Crystal, Symmetry, Case, Functional, Typical nearest-neighbor distance d(Br–Br) [Å], Typical shortest Br–Ir distance for each Br atom [Å], Typical nearest-neighbor distance d(Ir–Ir) [Å]
Ir, Fm-3m, "randomly placed Br atoms on Ir sites, 5.8 per 100 lattice sites", PBEsol, 3.22, 2.53, 2.67